DFT (LDA) gives a (101) film of SrRuGa (about 8 Å thick (on the ordered crystal's own axes), with Sn for the outermost Ga) a calculated band gap of 0.00 eV.